Computed values

Crystal	Symmetry	Theory	Result
BaGaSn2	P2_1/m, no. 11	r2SCAN	magnitude of CQ(Ga) 16.8 MHz; highest Ga NQR frequency 8.38 MHz
NaSb(CO3)(SO4)	P2_1, no. 4	r2SCAN	magnitude of CQ(Sb) 536 MHz; highest Sb NQR frequency 157 MHz; main component Vzz of the EFG tensor at C 2.55 ×10²¹ V/m²; carbon electric field gradient (EFG) asymmetry parameter 0.87; main component Vzz of the EFG tensor at S -2.67 ×10²¹ V/m²; sulfur electric field gradient (EFG) asymmetry parameter 0.32
Ca2MgCu3Sn4	P-4m2	r2SCAN	magnitude of CQ(Mg) 2.66 MHz; highest Mg NQR frequency 0.798 MHz
C9H8BrNO2	P-1, no. 2	r2SCAN+rVV10	magnitude of CQ(Br) 560 MHz; highest Br NQR frequency 281 MHz
Sr4AuBi2Sb2	C2/m, no. 12	r2SCAN+rVV10	magnitude of CQ(Bi) 844 MHz; highest Bi NQR frequency 129 MHz; main component Vzz of the EFG tensor at Sb 21.4 ×10²¹ V/m²; antimony electric field gradient (EFG) asymmetry parameter 0.10; magnitude of CQ(Sb) 281 MHz; highest Sb NQR frequency 84.0 MHz
C8H4CuN4NiS4	P4_2/mmc, no. 131	r2SCAN+rVV10	magnitude of CQ(S) 28.4 MHz; highest S NQR frequency 14.3 MHz
C13H15ClINO2	P-1, no. 2	r2SCAN+rVV10	magnitude of CQ(I) 1800 MHz; highest I NQR frequency 539 MHz; main component Vzz of the EFG tensor at Cl -3.15 ×10²¹ V/m²; chlorine electric field gradient (EFG) asymmetry parameter 0.64; magnitude of CQ(Cl) 6.23 MHz; highest Cl NQR frequency 3.32 MHz
Sr(ClO3)2	Fdd2, no. 43	r2SCAN	magnitude of CQ(Cl) 57.2 MHz; highest Cl NQR frequency 28.6 MHz
LaZrSbO6	P-31c	r2SCAN	magnitude of CQ(Zr) 29.3 MHz; highest Zr NQR frequency 8.80 MHz; main component Vzz of the EFG tensor at Sb 1.75 ×10²¹ V/m²; antimony electric field gradient (EFG) asymmetry parameter 0.00; magnitude of CQ(Sb) 22.9 MHz; highest Sb NQR frequency 6.88 MHz
YFeRuSi2	I-4m2, no. 119	r2SCAN	magnitude of CQ(Ru) 8.60 MHz; highest Ru NQR frequency 2.38 MHz; main component Vzz of the EFG tensor at Si 1.65 ×10²¹ V/m²; silicon electric field gradient (EFG) asymmetry parameter 0.33
LaMg4Zn8	I4/mmm, no. 139	r2SCAN	magnitude of CQ(Mg) 0.833 MHz; highest Mg NQR frequency 0.249 MHz
RbReO3S	P2_1/c, no. 14	r2SCAN	magnitude of CQ(Re) 117 MHz; highest Re NQR frequency 31.4 MHz; main component Vzz of the EFG tensor at S 4.81 ×10²¹ V/m²; sulfur electric field gradient (EFG) asymmetry parameter 0.09; magnitude of CQ(S) 8.07 MHz; highest S NQR frequency 4.04 MHz
KCaIBr2	Cmcm, no. 63	r2SCAN+rVV10	magnitude of CQ(Ca) 0.735 MHz; highest Ca NQR frequency 0.155 MHz; main component Vzz of the EFG tensor at I -15.4 ×10²¹ V/m²; iodine electric field gradient (EFG) asymmetry parameter 0.68; magnitude of CQ(I) 257 MHz; highest I NQR frequency 71.6 MHz
RbMnO4	Pnma, no. 62	r2SCAN	magnitude of CQ(Mn) 4.35 MHz; highest Mn NQR frequency 1.29 MHz
K2HfCl2F4	C2/m, no. 12	r2SCAN	magnitude of CQ(Hf) 3324 MHz; highest Hf NQR frequency 703 MHz; main component Vzz of the EFG tensor at Cl 6.88 ×10²¹ V/m²; chlorine electric field gradient (EFG) asymmetry parameter 0.06; magnitude of CQ(Cl) 13.6 MHz; highest Cl NQR frequency 6.80 MHz
PtSbS	P213	r2SCAN	magnitude of CQ(S) 3.57 MHz; highest S NQR frequency 1.79 MHz
BaSrPd	Imma, no. 74	r2SCAN	magnitude of CQ(Sr) 43.0 MHz; highest Sr NQR frequency 6.75 MHz; main component Vzz of the EFG tensor at Pd -1.87 ×10²¹ V/m²; palladium electric field gradient (EFG) asymmetry parameter 0.67; magnitude of CQ(Pd) 29.9 MHz; highest Pd NQR frequency 8.35 MHz
ScZr2AgN	P4/mmm, no. 123	r2SCAN	magnitude of CQ(N) 0.297 MHz; highest N NQR frequency 0.222 MHz
Rb2TlZrOF5	I4mm	r2SCAN	magnitude of CQ(O) 2.04 MHz; highest O NQR frequency 0.611 MHz
C4H10ClF2N	P2_1/c, no. 14	r2SCAN+rVV10	magnitude of CQ(Cl) 5.82 MHz; highest Cl NQR frequency 3.15 MHz
BaInNpBr6	P-31c, no. 163	r2SCAN+U	magnitude of CQ(In) 22.3 MHz; highest In NQR frequency 3.72 MHz; main component Vzz of the EFG tensor at Br -8.03 ×10²¹ V/m²; bromine electric field gradient (EFG) asymmetry parameter 0.92; magnitude of CQ(Br) 59.9 MHz; highest Br NQR frequency 33.9 MHz
BaSc2S3	P-3m1, no. 164	r2SCAN	magnitude of CQ(Sc) 1.37 MHz; highest Sc NQR frequency 0.294 MHz
NiMnSbO6	P-31c, no. 163	r2SCAN+U	magnitude of CQ(Mn) 7.93 MHz; highest Mn NQR frequency 2.38 MHz; main component Vzz of the EFG tensor at Sb 6.61 ×10²¹ V/m²; antimony electric field gradient (EFG) asymmetry parameter 0.00; magnitude of CQ(Sb) 86.9 MHz; highest Sb NQR frequency 26.1 MHz
Cs2Na2ZnAs2	R-3m, no. 166	r2SCAN+rVV10	magnitude of CQ(Na) 3.46 MHz; highest Na NQR frequency 1.73 MHz; main component Vzz of the EFG tensor at Zn -15.1 ×10²¹ V/m²; zinc electric field gradient (EFG) asymmetry parameter 0.00; magnitude of CQ(Zn) 44.7 MHz; highest Zn NQR frequency 13.4 MHz
BaLaPt2Sb2	P-3m1, no. 164	r2SCAN+rVV10	magnitude of CQ(La) 11.4 MHz; highest La NQR frequency 2.44 MHz; main component Vzz of the EFG tensor at Sb -19.4 ×10²¹ V/m²; antimony electric field gradient (EFG) asymmetry parameter 0.00; magnitude of CQ(Sb) 254 MHz; highest Sb NQR frequency 76.3 MHz
Hf2TiGa	P4/mmm	r2SCAN	magnitude of CQ(Ti) 23.0 MHz; highest Ti NQR frequency 4.93 MHz; main component Vzz of the EFG tensor at Ga -1.58 ×10²¹ V/m²; gallium electric field gradient (EFG) asymmetry parameter 0.15; magnitude of CQ(Ga) 6.54 MHz; highest Ga NQR frequency 3.29 MHz
HfTiSnC	P63mc	r2SCAN	magnitude of CQ(Ti) 9.71 MHz; highest Ti NQR frequency 2.08 MHz; main component Vzz of the EFG tensor at Sn -29.0 ×10²¹ V/m²; tin electric field gradient (EFG) asymmetry parameter 0.00; main component Vzz of the EFG tensor at C 0.17 ×10²¹ V/m²; carbon electric field gradient (EFG) asymmetry parameter 0.00
ZrCoAu	Cmcm	r2SCAN	magnitude of CQ(Co) 48.3 MHz; highest Co NQR frequency 10.2 MHz
Hf2NbIr	P4/mmm, no. 123	r2SCAN	magnitude of CQ(Nb) 63.1 MHz; highest Nb NQR frequency 10.5 MHz
EuAg4Sb2	R-3m, no. 166	r2SCAN	magnitude of CQ(Sb) 57.7 MHz; highest Sb NQR frequency 17.3 MHz
ThPtAs	P3m1, no. 156	r2SCAN	magnitude of CQ(As) 75.7 MHz; highest As NQR frequency 37.8 MHz
MnPd5Ge	P4/mmm, no. 123	r2SCAN	magnitude of CQ(Ge) 2.19 MHz; highest Ge NQR frequency 0.365 MHz